First-principles data

ScCuBe₄ (Cmmm) by r²SCAN => r2SCAN resistivity of a square wire of width 8 nm at 300 K 16.4 uOhm cm
RbPd₂As₂ (C2/m) by r²SCAN => r2SCAN resistivity of a square wire of width 8 nm at 300 K 35.8 uOhm cm
Zr3Be3Si2B (P-62m) by r²SCAN => r2SCAN resistivity of a square wire of width 8 nm at 300 K 28.5 uOhm cm
ThBi (Fm-3m) by r²SCAN => r2SCAN resistivity of a square wire of width 8 nm at 300 K 42.9 uOhm cm
BaAl₄ (I4/mmm) by r²SCAN => r2SCAN resistivity of a square wire of width 8 nm at 300 K 43.6 uOhm cm
PbThTe (P4/nmm) by r²SCAN => r2SCAN resistivity of a square wire of width 8 nm at 300 K 33.8 uOhm cm
Ca2Pd2Cd (Immm) by r²SCAN => r2SCAN resistivity of a square wire of width 8 nm at 300 K 15.0 uOhm cm
MgIr₂Si (Fm3̄m) by r²SCAN => r2SCAN resistivity of a square wire of width 8 nm at 300 K 47.6 uOhm cm
MgPt (P4/mmm) by r²SCAN => r2SCAN resistivity of a square wire of width 8 nm at 300 K 11.0 uOhm cm
ThHf₂B₆ (P6/mmm) by r²SCAN => r2SCAN resistivity of a square wire of width 8 nm at 300 K 29.7 uOhm cm
TiPd₃ (I4/mmm) by r²SCAN => r2SCAN resistivity of a square wire of width 8 nm at 300 K 19.9 uOhm cm
SrCu₂Ga (R3̄m) by r²SCAN => r2SCAN resistivity of a square wire of width 8 nm at 300 K 16.6 uOhm cm
C15 TaV₂ (Fd3̄m) by r²SCAN => r2SCAN resistivity of a square wire of width 8 nm at 300 K 125.8 uOhm cm
SrPd₅ (P6/mmm) by r²SCAN => r2SCAN resistivity of a square wire of width 8 nm at 300 K 23.4 uOhm cm
LiSrAuSnP (P4/nmm) by r²SCAN => r2SCAN resistivity of a square wire of width 8 nm at 300 K 35.9 uOhm cm
La₃TlN (Pm3̄m) by r²SCAN => r2SCAN resistivity of a square wire of width 8 nm at 300 K 58.8 uOhm cm
Ni₂TiAl (Fm3̄m) by r²SCAN => r2SCAN resistivity of a square wire of width 8 nm at 300 K 48.3 uOhm cm
BaHg (Pm-3m) by r²SCAN => r2SCAN resistivity of a square wire of width 8 nm at 300 K 34.0 uOhm cm
NiCuZn (P4mm) by r²SCAN => r2SCAN resistivity of a square wire of width 8 nm at 300 K 14.2 uOhm cm
Na₂Ti₅C₃O₄ (R3̄m) by r²SCAN => r2SCAN resistivity of a square wire of width 8 nm at 300 K 24.9 uOhm cm
ScZrBe2C2 (P-6m2) by r²SCAN => r2SCAN resistivity of a square wire of width 8 nm at 300 K 24.3 uOhm cm
Mg2Pt4Si (I4/mmm) by r²SCAN => r2SCAN resistivity of a square wire of width 8 nm at 300 K 18.2 uOhm cm
Li₃PdHF₂ (R3m) by r²SCAN => r2SCAN resistivity of a square wire of width 8 nm at 300 K 38.3 uOhm cm
Ca₂TlN (R3̄m) by r²SCAN => r2SCAN resistivity of a square wire of width 8 nm at 300 K 117.0 uOhm cm
ScPtZn (Cmcm) by r²SCAN => r2SCAN resistivity of a square wire of width 8 nm at 300 K 18.1 uOhm cm
Ba2Pt (P-3m1) by r²SCAN => r2SCAN resistivity of a square wire of width 8 nm at 300 K 53.5 uOhm cm
Sc₃N₂S (P6₃/mmc) by r²SCAN => r2SCAN resistivity of a square wire of width 8 nm at 300 K 22.9 uOhm cm, electron–phonon resistivity ρe-ph at 300 K times mass density 71.8 μΩ cm g/cm³
Ru₃B₅ (P6̄m2) by r²SCAN => r2SCAN resistivity of a square wire of width 8 nm at 300 K 21.6 uOhm cm
Li4IrGe (Immm) by r²SCAN => r2SCAN resistivity of a square wire of width 8 nm at 300 K 13.1 uOhm cm
C11b Zr₂Pd by r²SCAN => r2SCAN resistivity of a square wire of width 8 nm at 300 K 36.0 uOhm cm
AlB2-type TaB₂ (P6/mmm) by r²SCAN => r2SCAN resistivity of a square wire of width 8 nm at 300 K 18.7 uOhm cm
YBe₂Al₂ (I4/mmm) by r²SCAN => r2SCAN resistivity of a square wire of width 8 nm at 300 K 27.4 uOhm cm